DFT results

[r2SCAN] Ta₂C (P-3m1), vacancy-mediated Sb diffusion, substituting for Ta, as a complex with a vacant Ta site: m_Sb, lowest-energy state = 0 μ_B, defect relaxation volume in the ground state = 1.7 Å^3, d_min(Sb-Ta) in the lowest-energy configuration = 2.74 Å, d_min(Sb-C) in the lowest-energy configuration = 3.00 Å